DFT results

We ran DFT (r2SCAN) on ordered Sn₀.₂₅Si₀.₇₅C [P4̄3m, cubic] and found that its density is 4.497 g/cm³, its mean distance to the nearest neighbour is 1.940 Å, its lattice constant a is 4.526 Å, its mean distance from Sn to its 4 nearest neighbours is 2.105 Å and its mean distance from Si to its 4 nearest neighbours is 1.916 Å. We ran HSE06@PBE on ordered Cd₀.₅Hg₀.₅S [P3m1, trigonal] and found that its computed band gap is 1.1 eV.